Calculated properties

With r²SCAN+rVV10 with HSE06 band edges, we obtain for Ni3Sn4(100)/Bi2Al4O9(001) (remark: this method failed a lab check: a barrier's change between two metals on one substrate) an electron injection barrier of 1.21 eV and a hole injection barrier of 2.65 eV.
With r²SCAN with hybrid band edges, we obtain for the Al0.5Y0.5O1.29N0.14/GaN heterojunction (remark: a learned potential made the glass; this method failed a lab check: barrier for electrons) a CBO (Al0.5Y0.5O1.29N0.14 relative to GaN) of 1.733 eV.
Calculations on CaAg(010)/Ag2BaSnSe4(010) with r²SCAN+rVV10 with HSE06 band edges (remark: this method failed a lab check: a barrier's change between two metals on one substrate) yield an electron injection barrier of 0.04 eV and a hole injection barrier of 0.84 eV.
With r²SCAN+rVV10 with HSE06 band edges, we obtain for NbAu2(10-10)/Cs2ZrCl6(111) (remark: this method failed a lab check: a barrier's change between two metals on one substrate) an electron injection barrier of 0.39 eV and a hole injection barrier of 4.53 eV.